DFT results

Na2Ni(NH3)2(NH2)4 in I4/m | r²SCAN | r²SCAN bandgap excluding SOC 2.00 eV